First-principles data

| crystal | space group | system | functional | remark | Sc 2p core-level shift relative to the same site in the perfect crystal [eV] | Sc 2p BE shift referenced to the mean over Sc sites in the pristine host [eV] | initial-state term of ΔEB(Sc 2p) (defective minus perfect crystal, same site) [eV] | final-state contribution to the Sc 2p core-level shift relative to the same site in the perfect crystal [eV] |
|---|---|---|---|---|---|---|---|---|
| cubic Sc2O3 | No. 206 | N substitutional on O (NO), charge -1, atom: Sc with 1 N at 2.07 Å and 5 O at 2.10 to 2.20 Å, 2.1 Å from the defect | r2SCAN ΔSCF | such values missed their lab check, which had only other elements | -1.01 | -1.03 | -0.77 | -0.24 |